Simulation summary

Crystal & Space group & Case & Functional & Volume [Å³ per atom] \\
\hline
orthorhombic CsRbPdCl$_{4}$ & Pmmm & - & N12 & 36 \\
Zr2AuZn & P4/mmm & - & TPSS & 19 \\
tetragonal BaSrCu$_{4}$O$_{4}$ & I$\bar{4}$m2 & - & LDA+U & 15 \\
trigonal Ba$_{2}$Al$_{2}$Se$_{5}$ & P$\bar{3}$m1 & - & r²SCAN+D3(BJ) & 30 \\
rhombohedral LaFClI & R3m & biaxial ε$_{∥}$ = -1.5%, (0001) plane & PET-MAD-S 1.6+D3(BJ) (machine-learned potential) & 27 \\
cubic ScCo$_{2}$Hf & Fm$\bar{3}$m & - & HSE06 & 16 \\
monoclinic InGa$_{3}$SbAs$_{3}$ & Pm & - & HISS & 25 \\
orthorhombic Rb$_{2}$PdSe$_{2}$ & Immm & - & HSE06 & 30 \\
SrBi2ZrO6 & R3 & at 4 GPa & AM05 & 15 \\
orthorhombic PtPd$_{2}$ & Cmcm & uniaxial strain ε = -4.5% along [001] & PET-OMat-S (machine-learned potential) & 15 \\
monoclinic Be$_{2}$Zn$_{4}$Se$_{2}$TeS$_{3}$ & Cm & - & PET-OMat-S (machine-learned potential) & 21 \\
YAlF6 & Fm-3m & -3% biaxial strain in the (001) plane & LDA & 14 \\